Calculated properties

We ran r²SCAN on barium-doped tetragonal Hf0.5Zr0.5O2 (space group P42/nmc) with Ba on 3.12% of its cation sites and compensating vacancies on 1.56% of its O sites (coherent with the (001) plane of the polar phase at +3% biaxial strain, in its own most stable orientation, one SQS supercell (Zr16Hf15BaO63)) (remark: the same calculation in r2SCAN+rVV10 missed its lab check; the tetragonal cell is distorted, and is tetragonal only on average; linear only in small fields) and found that its mean static permittivity (at fixed strain) is 32.3, its static permittivity normal to the film (at fixed strain, with its fourfold axis in the film's plane) is 36.3, its lowest principal static permittivity (at fixed strain) is 22.6, its middle principal static permittivity (at fixed strain) is 36.4 and its highest principal static permittivity (at fixed strain) is 38.0.

We ran GGA-PBEsol on Pca2₁ Hf0.5Zr0.5O2 with 6.25% Ga on cation sites, compensated by vacancies on 1.56% of O sites ((001) film, biaxial strain ε = -1%, one quasi-random cation arrangement in a Hf15Zr15Ga2O63 cell) (remark: not checked against measurements) and found that its mean static permittivity (at fixed strain) is 25.0, its static permittivity normal to the film (at fixed strain) is 28.8, its mean optical permittivity is 5.27, its static permittivity along the long axis a (at fixed strain) is 20.9, its static permittivity along b (at fixed strain) is 25.5 and its static permittivity along the polar axis c (at fixed strain) is 28.8.

When a superlattice of alternating (001) layers of anatase TiO2 and GeO2 (1 and 1 cation planes in turn, stress-free, space group I-4m2, the ideal anatase cell's axes a ≤ b, single domain at 0 K and fixed strain) is calculated with GGA-PBEsol (remark: the same calculation in r2SCAN+rVV10 missed its lab check), the mean static permittivity is 17.3, the static permittivity normal to the layers is 13.1, the static permittivity along a is 19.4, the static permittivity along b is 19.4 and the static permittivity along c is 13.1.

We ran r2SCAN+rVV10 on Pca2₁ HfO2 with 6.25% Gd on cation sites, compensated by vacancies on 1.56% of O sites ((111) film, biaxial strain ε = +3%, one quasi-random cation arrangement in a Hf30Gd2O63 cell) (remark: not checked against measurements) and found that its mean static permittivity (at fixed strain) is 27.2, its static permittivity normal to the film (at fixed strain) is 24.9, its mean optical permittivity is 4.66, its static permittivity along the long axis a (at fixed strain) is 20.7, its static permittivity along b (at fixed strain) is 28.3 and its static permittivity along the polar axis c (at fixed strain) is 32.6.

When 6.25 cat.% Si-doped tetragonal ZrO2 (P42/nmc), dopants filling adjacent cation planes in turn normal to the polar-phase b axis (supercell of Zr30Si2O64, σij = 0 for all components) is calculated with DFT-LDA (remark: the same calculation in r2SCAN+rVV10 missed its lab check), the mean static permittivity (at fixed strain) is 31.6, the lowest principal static permittivity (at fixed strain) is 28.3, the middle principal static permittivity (at fixed strain) is 28.3 and the highest principal static permittivity (at fixed strain) is 38.3.

When SrTiO3 (perovskite, 4 f.u.) with 1 La-for-Sr and 1 Na-for-Sr substitutions (most stable configuration found, fully relaxed, P1 symmetry, pseudocubic a ≤ b ≤ c, clamped single-domain values at 0 K) is calculated with r2SCAN+rVV10 with PBEsol's Born charges and ε∞ (remark: this method missed its lab check; a very soft mode makes the permittivity uncertain along one axis; functionals disagree over twofold along one direction; functionals disagree on how polar it is; the soft mode is very sensitive to the pseudopotentials; the cell is polar, so this may be a frozen ferroelectric's response; its symmetry isn't settled; omits the quantum motion that keeps real SrTiO3 non-polar), the mean static permittivity is 930, the static permittivity along a is 530, the static permittivity along b is 2010 and the static permittivity along c is 247.

When tetragonal (P42/nmc) HfO2 doped with 6.25 at.% Si (cation basis) (coherent with the (111) plane of the polar phase at +3% biaxial strain, in its own most stable orientation, one SQS supercell (Hf30Si2O64)) is calculated with GGA-PBEsol (remark: the same calculation in r2SCAN+rVV10 missed its lab check; the tetragonal cell is distorted, and is tetragonal only on average), the mean static permittivity (at fixed strain) is 27.4, the static permittivity normal to the film (at fixed strain, with its fourfold axis at about 55° to the film's normal) is 23.2, the lowest principal static permittivity (at fixed strain) is 20.7, the middle principal static permittivity (at fixed strain) is 26.3 and the highest principal static permittivity (at fixed strain) is 35.0.

We ran GGA-PBEsol on Pca2₁ HfO2 with 6.25% B on cation sites, compensated by vacancies on 1.56% of O sites (zero external stress, random alloy modelled by one Hf30B2O63 SQS) and found that its mean static permittivity (at fixed strain) is 21.9, its static permittivity along the long axis a (at fixed strain) is 19.3, its static permittivity along b (at fixed strain) is 23.2 and its static permittivity along the polar axis c (at fixed strain) is 23.2.

We ran r2SCAN+rVV10 on polar orthorhombic (Pca21) Hf0.5Zr0.5O2 with Ce on 25% of the cation sites (zero external stress, random alloy modelled by one Hf12Zr12Ce8O64 SQS) and found that its mean static permittivity (at fixed strain) is 29.5, its static permittivity along the long axis a (at fixed strain) is 24.1, its static permittivity along b (at fixed strain) is 29.0 and its static permittivity along the polar axis c (at fixed strain) is 35.4.

When monoclinic (P21/c) ZrO2 with Sc on 6.25% of the cation sites and compensating vacancies on 1.56% of the O sites (clamped to the polar phase's (111) plane at +1% biaxial strain, in its own lowest orientation, one quasi-random Zr30Sc2O63 cell) is calculated with DFT-LDA (remark: not checked against measurements), the mean static permittivity (at fixed strain) is 20.6, the static permittivity normal to the film (at fixed strain, with its long axis at about 55° to the film's normal, its twofold axis at about 55° to the film's normal and the normal within its obtuse angle) is 21.5, the mean optical permittivity is 5.44, the lowest principal static permittivity (at fixed strain) is 18.8, the middle principal static permittivity (at fixed strain) is 20.9 and the highest principal static permittivity (at fixed strain) is 22.0.

We ran GGA-PBEsol on Ruddlesden-Popper Sr3Ti2O7 with 2 La for Sr and 2 Sc for Ti in 2 formula units (lowest arrangement found, stress-free, space group P-1, the ideal Ruddlesden-Popper cell's axes a ≤ b, single domain at 0 K and fixed strain) (remark: the same calculation in r2SCAN+rVV10 missed its lab check) and found that its mean static permittivity is 35.3, its static permittivity along a is 40.7, its static permittivity along b is 35.0 and its static permittivity along c is 30.3.

We ran HSE on polar orthorhombic (Pca21) ZrO2 with Si on 3.12% of the cation sites (zero external stress, random alloy modelled by one Zr31SiO64 SQS) and found that its mean static permittivity (at fixed strain) is 25.6, its static permittivity along the long axis a (at fixed strain) is 20.7, its static permittivity along b (at fixed strain) is 27.8 and its static permittivity along the polar axis c (at fixed strain) is 28.4.

When monoclinic (P21/c) Hf0.5Zr0.5O2 with Y on 6.25% of the cation sites and compensating vacancies on 1.56% of the O sites (clamped to the polar phase's (001) plane at +2% biaxial strain, in its own lowest orientation, one quasi-random Hf15Zr15Y2O63 cell) is calculated with GGA-PBEsol (remark: not checked against measurements), the mean static permittivity (at fixed strain) is 19.0, the static permittivity normal to the film (at fixed strain, with its long axis in the film's plane and its twofold axis in the film's plane) is 21.3, the mean optical permittivity is 5.01, the lowest principal static permittivity (at fixed strain) is 16.4, the middle principal static permittivity (at fixed strain) is 19.2 and the highest principal static permittivity (at fixed strain) is 21.3.

When Pca2₁ ZrO2 with 6.25% Gd on cation sites, compensated by vacancies on 1.56% of O sites ((111) film, biaxial strain ε = +1%, one quasi-random cation arrangement in a Zr30Gd2O63 cell) is calculated with r2SCAN+rVV10 (remark: not checked against measurements), the mean static permittivity (at fixed strain) is 28.3, the static permittivity normal to the film (at fixed strain) is 27.3, the mean optical permittivity is 4.97, the static permittivity along the long axis a (at fixed strain) is 22.0, the static permittivity along b (at fixed strain) is 28.4 and the static permittivity along the polar axis c (at fixed strain) is 34.5.

We ran r2SCAN+rVV10 on calcium-doped tetragonal Hf0.5Zr0.5O2 (space group P42/nmc) with Ca on 3.12% of its cation sites and compensating vacancies on 1.56% of its O sites (coherent with the (001) plane of the polar phase at -2% biaxial strain, in its own most stable orientation, one SQS supercell (Zr16Hf15CaO63)) (remark: this method missed its lab check) and found that its mean static permittivity (at fixed strain) is 51.7, its static permittivity normal to the film (at fixed strain, with its fourfold axis along the film's normal) is 19.2, its lowest principal static permittivity (at fixed strain) is 19.0, its middle principal static permittivity (at fixed strain) is 53.6 and its highest principal static permittivity (at fixed strain) is 82.6.

When tetragonal (P42/nmc) HfO2 doped with 50 at.% Zr (cation basis) (zero external stress, random alloy modelled by one Hf16Zr16O64 SQS) is calculated with GGA-PBEsol (remark: the same calculation in r2SCAN+rVV10 missed its lab check; functionals disagree widely), the mean static permittivity (at fixed strain) is 63.5, the lowest principal static permittivity (at fixed strain) is 18.8, the middle principal static permittivity (at fixed strain) is 84.2 and the highest principal static permittivity (at fixed strain) is 87.6.

We ran r2SCAN+rVV10 with PBEsol's Born charges and ε∞ on Zr-substituted perovskite SrTiO3 (1 Zr on Ti sites per 4 formula units) (P1 film in (110) orientation, epitaxial strain η = +2%, pseudocubic axes chosen so that a ≤ b, one domain, lattice vectors held fixed, T = 0 K) (remark: this method missed its lab check; for one orientation of the dopants; the cell is polar, so this may be a frozen ferroelectric's response; omits the quantum motion that keeps real SrTiO3 non-polar) and found that its mean static permittivity is 66.6, its static permittivity normal to the film is 74.7, its static permittivity along a is 83.6, its static permittivity along b is 69.8 and its static permittivity along c is 46.3.

When Pca21-phase HfO2 doped with 6.25% Gd and 3.12% Si (cation-site basis) and containing 1.56% compensating O vacancies (O-site basis) (zero external stress, random alloy modelled by one Hf29Gd2SiO63 SQS) is calculated with r2SCAN+rVV10, the mean static permittivity (at fixed strain) is 22.0, the static permittivity along the long axis a (at fixed strain) is 19.0, the static permittivity along b (at fixed strain) is 23.3 and the static permittivity along the polar axis c (at fixed strain) is 23.8.

When the monoclinic P21/c phase of ZrO2 with 6.25 cat.% Y, a compensating O-vacancy site fraction of 1.56% and an uncompensated one of 3.12% (zero external stress, random alloy modelled by one Zr30Y2O61 SQS) is calculated with DFT-LDA (remark: not checked against measurements), the mean static permittivity (at fixed strain) is 19.6, the mean optical permittivity is 5.79, the lowest principal static permittivity (at fixed strain) is 16.3, the middle principal static permittivity (at fixed strain) is 20.2 and the highest principal static permittivity (at fixed strain) is 22.3.

When monoclinic ZrO2 of space group P21/c doped with Gd (6.25% of cation sites) and Ga (6.25% of cation sites), compensated by vacancies on 3.12% of O sites (zero external stress, random alloy modelled by one Zr28Gd2Ga2O62 SQS) is calculated with GGA-PBEsol, the mean static permittivity (at fixed strain) is 20.6, the lowest principal static permittivity (at fixed strain) is 17.7, the middle principal static permittivity (at fixed strain) is 21.6 and the highest principal static permittivity (at fixed strain) is 22.6.

When polar orthorhombic (Pca21) HfO2 with In on 3.12% of the cation sites and Nb on 3.12% of the cation sites (stress-free, one quasi-random Hf30InNbO64 cell) is calculated with HSE, the mean static permittivity (at fixed strain) is 21.4, the static permittivity along the long axis a (at fixed strain) is 18.8, the static permittivity along b (at fixed strain) is 23.2 and the static permittivity along the polar axis c (at fixed strain) is 22.1.

When perovskite SrTiO3 with 1 Hf for Ti in 4 formula units ((111) film at -2% biaxial strain, space group P1, pseudocubic axes a ≤ b ≤ c, single domain at 0 K and fixed strain) is calculated with GGA-PBEsol (remark: the same calculation in r2SCAN+rVV10 missed its lab check; a very soft mode makes the permittivity uncertain normal to the film; for one orientation of the dopants; the cell is polar, so this may be a frozen ferroelectric's response; omits the quantum motion that keeps real SrTiO3 non-polar), the mean static permittivity is 286, the static permittivity normal to the film is 401, the static permittivity along a is 378, the static permittivity along b is 422 and the static permittivity along c is 58.3.

We ran r2SCAN+rVV10 on HfO2 in the polar orthorhombic phase (space group Pca2_1, No. 29) with uncompensated V_O on 1.56% of O sites ((001)-oriented film, 0% biaxial strain, Hf32O63 supercell) (remark: not checked against measurements) and found that its mean static permittivity (at fixed strain) is 21.0, its static permittivity normal to the film (at fixed strain) is 21.4, its mean optical permittivity is 4.90, its static permittivity along the long axis a (at fixed strain) is 18.8, its static permittivity along b (at fixed strain) is 22.8 and its static permittivity along the polar axis c (at fixed strain) is 21.4.

We ran r2SCAN+rVV10 on tetragonal (P42/nmc) Hf0.75Zr0.25O2 with Al on 12.5% of the cation sites and compensating vacancies on 3.12% of the O sites (stress-free, one quasi-random Hf21Zr7Al4O62 cell) (remark: this method missed its lab check; the tetragonal cell is distorted, and is tetragonal only on average) and found that its mean static permittivity (at fixed strain) is 39.9, its lowest principal static permittivity (at fixed strain) is 18.3, its middle principal static permittivity (at fixed strain) is 26.0 and its highest principal static permittivity (at fixed strain) is 75.5.